DFT results

Task: estimate the HSE06 hybrid DFT result for the (Al_Ti–Vac_O) defect complex in rutile TiO₂ [P4₂/mnm] (charge +2, spin 1/2, about C1 symmetry, nucleus: Ti with 6 O at 1.87 to 2.18 Å, 2.18 Å from the atom with the most spin).
Answer: ⁴⁷Ti Fermi contact term a_iso 2.73 MHz, ⁴⁷Ti anisotropic hyperfine coupling b (A∥ = a + 2b) -0.13 MHz, e²qQ/h of ⁴⁷Ti -25.3 MHz, EFG asymmetry parameter η 0.74, ∫(ρ↑ − ρ↓) dV over the atom's Voronoi cell -0.017 electrons and PAW-sphere s spin population of the atom -0.001 electrons

Q: What does DD-PBE0 on HSE06 geometries give for a Cu_Ti center in tetragonal SrTiO₃ [I4/mcm] (charge -2, spin 1/2, about C1 symmetry, nucleus: Ti with 6 O at 1.80 to 2.06 Å, 3.86 Å from the atom with the most spin) (remark: hardly checked against measurements for such a metal; some of the distortion may be the host's own)?
A: The ⁴⁷Ti Fermi contact term a_iso is -3.51 MHz and the ⁴⁷Ti anisotropic hyperfine coupling b (A∥ = a + 2b) is -0.40 MHz.